GaCu2 [P63/mmc] by r2SCAN meta-GGA => calculated energy band gap 0.00 eV
(C4H6O4)(CH4ON2) [C2/c] by HSE06 hybrid DFT => calculated energy band gap 6.57 eV
Ge2As2Se5 [P-3m1] by HSE06 hybrid DFT => calculated energy band gap 0.60 eV
BaSrBiSbO6 [R3] by GW (G0W0 from r²SCAN) => calculated energy band gap 3.60 eV